{"compound": "Cl1 F3 Tc1", "space_group": "P21, no. 4", "method": "r2SCAN+rVV10", "formation energy [eV/atom]": -2.03}
{"compound": "C1 V1 Zn1", "space_group": "P4/nmm, no. 129", "method": "r2SCAN", "formation energy [eV/atom]": -0.33}
{"compound": "F8 Te1 Ti1", "space_group": "Pbca, no. 61", "method": "r2SCAN+rVV10", "formation energy [eV/atom]": -2.96}
{"compound": "Co1 O7 Ta2", "space_group": "C2/c, no. 15", "method": "r2SCAN+U+rVV10", "formation energy [eV/atom]": -2.40}
{"compound": "Au2 Ir1 Se6 W1", "space_group": "C2/m, no. 12", "method": "r2SCAN+rVV10", "formation energy [eV/atom]": -0.22}
{"compound": "La3Sn", "space_group": "Pm-3n", "method": "r2SCAN", "formation energy [eV/atom]": -0.47}
{"compound": "BaZnSnSe4", "space_group": "Ama2", "method": "r2SCAN", "formation energy [eV/atom]": -1.16}
{"compound": "β-SbO2", "space_group": "C2/c, no. 15", "system": "no spin", "method": "r2SCAN+rVV10", "formation energy [eV/atom]": -1.57, "expt.": "Sb2O4 (phase not stated): formation enthalpy = -907.5 kJ/mol, or -1.568 eV/atom (298 K)"}
{"compound": "F8 Se1 Ti1", "space_group": "Immm, no. 71", "method": "r2SCAN+rVV10", "formation energy [eV/atom]": -2.51}
{"compound": "Os3O5(OH)", "space_group": "Pmn21", "method": "r2SCAN", "formation energy [eV/atom]": -0.89}
{"compound": "Mo2 O6 Zr1", "space_group": "P21/c, no. 14", "method": "r2SCAN", "formation energy [eV/atom]": -2.62}
{"compound": "F1 Se2 Y1", "space_group": "P4/nbm, no. 125", "method": "r2SCAN+rVV10", "formation energy [eV/atom]": -2.33}
{"compound": "O5 V1 Zn3", "space_group": "C2/m, no. 12", "method": "r2SCAN+U", "formation energy [eV/atom]": -1.89}
{"compound": "Ge5 Mn3 Zn2", "space_group": "Cmcm, no. 63", "method": "r2SCAN", "formation energy [eV/atom]": 0.01}
{"compound": "Ca5 Se11 Ti3", "space_group": "P1, no. 1", "system": "no spin", "method": "r2SCAN", "formation energy [eV/atom]": -1.75}
{"compound": "Ca3La2N4", "space_group": "Cc", "method": "r2SCAN", "formation energy [eV/atom]": -1.17}